We ran a collision-limit estimate on PBE0-D3(BJ) on the gas-phase reaction Zr(OMe)3(OEt) → Zr(OMe)2(OEt) + OMe (remark: not checked against measurements) and found that its log10 of an upper bound on the high-pressure rate constant in s⁻¹ (200 °C) is -29.6, its log10 of an upper bound on the high-pressure rate constant in s⁻¹ (300 °C) is -20.9 and its log10 of an upper bound on the high-pressure rate constant in s⁻¹ (400 °C) is -14.8. We ran a collision-limit estimate on CCSD(T)//PBE0-D3(BJ) on the gas-phase reaction GeH2(NCMe) → GeH2 + MeCN (NCMe: acetonitrile) (remark: not checked against measurements) and found that its log10 of an upper bound on the high-pressure rate constant in s⁻¹ (200 °C) is 9.3, its log10 of an upper bound on the high-pressure rate constant in s⁻¹ (300 °C) is 10.5 and its log10 of an upper bound on the high-pressure rate constant in s⁻¹ (400 °C) is 11.3. We ran a collision-limit estimate on r²SCAN-D4//PBE0-D3(BJ) on the gas-phase reaction GeMe3(OH) → GeMe3 + OH (remark: not checked against measurements) and found that its log10 of an upper bound on the high-pressure rate constant in s⁻¹ (200 °C) is -29.8, its log10 of an upper bound on the high-pressure rate constant in s⁻¹ (300 °C) is -21.5 and its log10 of an upper bound on the high-pressure rate constant in s⁻¹ (400 °C) is -15.7. When the gas-phase reaction La(C5Me5)3 → La(C5Me5)2 + C5Me5 is calculated with a collision-limit estimate on r²SCAN-D4//PBE0-D3(BJ) (remark: not checked against measurements; the functionals disagree widely), the log10 of an upper bound on the high-pressure rate constant in s⁻¹ (200 °C) is -4.8, the log10 of an upper bound on the high-pressure rate constant in s⁻¹ (300 °C) is 0.2 and the log10 of an upper bound on the high-pressure rate constant in s⁻¹ (400 °C) is 3.7. We ran a collision-limit estimate on r²SCAN-D4//PBE0-D3(BJ) on the gas-phase reaction TeCl2 → TeCl + Cl (remark: not checked against measurements; spin-orbit coupling is treated only roughly) and found that its log10 of an upper bound on the high-pressure rate constant in s⁻¹ (200 °C) is -11.9, its log10 of an upper bound on the high-pressure rate constant in s⁻¹ (300 °C) is -7.1 and its log10 of an upper bound on the high-pressure rate constant in s⁻¹ (400 °C) is -3.7. When the gas-phase reaction Cu(hfac)2(OH2) → Cu(hfac)2 + H2O (hfac: hexafluoroacetylacetonato) is calculated with a collision-limit estimate on ωB97M(2)//PBE0-D3(BJ) (remark: not checked against measurements), the log10 of an upper bound on the high-pressure rate constant in s⁻¹ (200 °C) is 12.1 and the log10 of an upper bound on the high-pressure rate constant in s⁻¹ (300 °C) is 12.8. We ran a collision-limit estimate on ωB97M-V//PBE0-D3(BJ) on the gas-phase reaction Al(NMe2)(OiPr)2 → Al(OiPr)2 + NMe2 (remark: not checked against measurements) and found that its log10 of an upper bound on the high-pressure rate constant in s⁻¹ (200 °C) is -23.7, its log10 of an upper bound on the high-pressure rate constant in s⁻¹ (300 °C) is -16.1 and its log10 of an upper bound on the high-pressure rate constant in s⁻¹ (400 °C) is -10.8. We ran a collision-limit estimate on r²SCAN-D4//PBE0-D3(BJ) on the gas-phase reaction SiCl2(NCMe) → SiCl2 + MeCN (NCMe: acetonitrile) (remark: not checked against measurements) and found that its log10 of an upper bound on the high-pressure rate constant in s⁻¹ (200 °C) is 11.5 and its log10 of an upper bound on the high-pressure rate constant in s⁻¹ (300 °C) is 12.5. We ran a collision-limit estimate on PBE0-D3(BJ) on the gas-phase reaction AlMe2(OH) → AlMe(OH) + Me (remark: not checked against measurements) and found that its log10 of an upper bound on the high-pressure rate constant in s⁻¹ (200 °C) is -18.7, its log10 of an upper bound on the high-pressure rate constant in s⁻¹ (300 °C) is -12.3 and its log10 of an upper bound on the high-pressure rate constant in s⁻¹ (400 °C) is -7.9. When the gas-phase reaction GaMe2(NEtMe) → GaMe(NEtMe) + Me is calculated with a collision-limit estimate on ωB97M-V//PBE0-D3(BJ) (remark: not checked against measurements), the log10 of an upper bound on the high-pressure rate constant in s⁻¹ (200 °C) is -17.8, the log10 of an upper bound on the high-pressure rate constant in s⁻¹ (300 °C) is -11.5 and the log10 of an upper bound on the high-pressure rate constant in s⁻¹ (400 °C) is -7.1. We ran a collision-limit estimate on r²SCAN-D4//PBE0-D3(BJ) on the gas-phase reaction Ru(PhEt)(dmbd) → Ru(dmbd) + PhEt (PhEt: ethylbenzene, dmbd: 2,3-dimethylbutadiene) (remark: not checked against measurements) and found that its log10 of an upper bound on the high-pressure rate constant in s⁻¹ (200 °C) is -13.5, its log10 of an upper bound on the high-pressure rate constant in s⁻¹ (300 °C) is -7.6 and its log10 of an upper bound on the high-pressure rate constant in s⁻¹ (400 °C) is -3.4. When the gas-phase reaction HfCl3(OH) → HfCl2(OH) + Cl is calculated with a collision-limit estimate on ωB97M-V//PBE0-D3(BJ) (remark: not checked against measurements), the log10 of an upper bound on the high-pressure rate constant in s⁻¹ (200 °C) is -39.1, the log10 of an upper bound on the high-pressure rate constant in s⁻¹ (300 °C) is -29.3 and the log10 of an upper bound on the high-pressure rate constant in s⁻¹ (400 °C) is -22.5. When the gas-phase reaction Rh(CO)4 → Rh(CO)3 + CO is calculated with a collision-limit estimate on r²SCAN-D4//PBE0-D3(BJ) (remark: not checked against measurements), the log10 of an upper bound on the high-pressure rate constant in s⁻¹ (200 °C) is 5.5, the log10 of an upper bound on the high-pressure rate constant in s⁻¹ (300 °C) is 7.8 and the log10 of an upper bound on the high-pressure rate constant in s⁻¹ (400 °C) is 9.3. We ran a collision-limit estimate on r²SCAN-D4//PBE0-D3(BJ) on the gas-phase reaction [ZnMeCl]2 → 2 ZnMeCl (remark: not checked against measurements) and found that its log10 of an upper bound on the high-pressure rate constant in s⁻¹ (200 °C) is 8.3, its log10 of an upper bound on the high-pressure rate constant in s⁻¹ (300 °C) is 9.7 and its log10 of an upper bound on the high-pressure rate constant in s⁻¹ (400 °C) is 10.7. When the gas-phase reaction AlMe2(vinyl) → AlMe2 + vinyl is calculated with a collision-limit estimate on CCSD(T)//PBE0-D3(BJ) (remark: not checked against measurements), the log10 of an upper bound on the high-pressure rate constant in s⁻¹ (200 °C) is -23.8, the log10 of an upper bound on the high-pressure rate constant in s⁻¹ (300 °C) is -16.4 and the log10 of an upper bound on the high-pressure rate constant in s⁻¹ (400 °C) is -11.2. When the gas-phase reaction SiH3(vinyl) → SiH3 + vinyl is calculated with a collision-limit estimate on ωB97M-V//PBE0-D3(BJ) (remark: not checked against measurements), the log10 of an upper bound on the high-pressure rate constant in s⁻¹ (200 °C) is -26.2, the log10 of an upper bound on the high-pressure rate constant in s⁻¹ (300 °C) is -18.4 and the log10 of an upper bound on the high-pressure rate constant in s⁻¹ (400 °C) is -12.9. When the gas-phase reaction Pd(PF3)4 → Pd(PF3)3 + PF3 is calculated with a collision-limit estimate on r²SCAN-D4//PBE0-D3(BJ) (remark: not checked against measurements), the log10 of an upper bound on the high-pressure rate constant in s⁻¹ (200 °C) is 10.3 and the log10 of an upper bound on the high-pressure rate constant in s⁻¹ (300 °C) is 12.2. We ran a collision-limit estimate on CCSD(T)//PBE0-D3(BJ) on the gas-phase reaction YCl3(thf) → YCl3 + THF (thf: tetrahydrofuran) (remark: not checked against measurements) and found that its log10 of an upper bound on the high-pressure rate constant in s⁻¹ (200 °C) is 0.2, its log10 of an upper bound on the high-pressure rate constant in s⁻¹ (300 °C) is 3.3 and its log10 of an upper bound on the high-pressure rate constant in s⁻¹ (400 °C) is 5.4. When the gas-phase reaction AuCl(PEt3) → AuCl + PEt3 is calculated with a collision-limit estimate on r²SCAN-D4//PBE0-D3(BJ) (remark: not checked against measurements), the log10 of an upper bound on the high-pressure rate constant in s⁻¹ (200 °C) is -17.5, the log10 of an upper bound on the high-pressure rate constant in s⁻¹ (300 °C) is -11.2 and the log10 of an upper bound on the high-pressure rate constant in s⁻¹ (400 °C) is -6.8. We ran a collision-limit estimate on ωB97M(2)//PBE0-D3(BJ) on the gas-phase reaction TaCl(OH)4 → TaCl(OH)3 + OH (remark: not checked against measurements) and found that its log10 of an upper bound on the high-pressure rate constant in s⁻¹ (200 °C) is -32.5, its log10 of an upper bound on the high-pressure rate constant in s⁻¹ (300 °C) is -23.4 and its log10 of an upper bound on the high-pressure rate constant in s⁻¹ (400 °C) is -17.1. We ran a collision-limit estimate on ωB97M(2)//PBE0-D3(BJ) on the gas-phase reaction B(iBu)Cl2 → BCl2 + iBu (remark: not checked against measurements) and found that its log10 of an upper bound on the high-pressure rate constant in s⁻¹ (200 °C) is -28.8, its log10 of an upper bound on the high-pressure rate constant in s⁻¹ (300 °C) is -20.3 and its log10 of an upper bound on the high-pressure rate constant in s⁻¹ (400 °C) is -14.3. When the gas-phase reaction Ir(hfac)(CO)2 → Ir(CO)2 + hfac (hfac: hexafluoroacetylacetonato) is calculated with a collision-limit estimate on CCSD(T)//PBE0-D3(BJ) (remark: not checked against measurements; spin-orbit coupling is treated only roughly), the log10 of an upper bound on the high-pressure rate constant in s⁻¹ (200 °C) is -29.5, the log10 of an upper bound on the high-pressure rate constant in s⁻¹ (300 °C) is -20.7 and the log10 of an upper bound on the high-pressure rate constant in s⁻¹ (400 °C) is -14.5. When the gas-phase reaction ZrCl2(NH2)2 → ZrCl(NH2)2 + Cl is calculated with a collision-limit estimate on ωB97M-V//PBE0-D3(BJ) (remark: not checked against measurements), the log10 of an upper bound on the high-pressure rate constant in s⁻¹ (200 °C) is -38.1, the log10 of an upper bound on the high-pressure rate constant in s⁻¹ (300 °C) is -28.5 and the log10 of an upper bound on the high-pressure rate constant in s⁻¹ (400 °C) is -21.8. When the gas-phase reaction ZnI → Zn + I is calculated with a collision-limit estimate on CCSD(T)//PBE0-D3(BJ) (remark: not checked against measurements), the log10 of an upper bound on the high-pressure rate constant in s⁻¹ (200 °C) is 3.0, the log10 of an upper bound on the high-pressure rate constant in s⁻¹ (300 °C) is 4.9 and the log10 of an upper bound on the high-pressure rate constant in s⁻¹ (400 °C) is 6.2.